Calculated properties

Task: estimate the DFT-PBEsol result for orthorhombic AlTaZr4 in Amm2 (remark: doubtful: the cell and its end members may not have kept one structure).
Answer: excess enthalpy over a mechanical mixture of Cmmm Ta5Al and Cmmm Zr5Al 51.74 meV/atom